Crystal & Space group & Case & Theory & Maximum dynamically screened moment of a d shell in the paramagnetic state [μB] & Largest instantaneous d-electron local moment [μB] \\
\hline
VNbMo2O10 & P4mm & neutral Va_O center (next to 1 Nb), cell size N_atoms = 28 & PBEsol+DMFT & 0.580 & 1.596 \\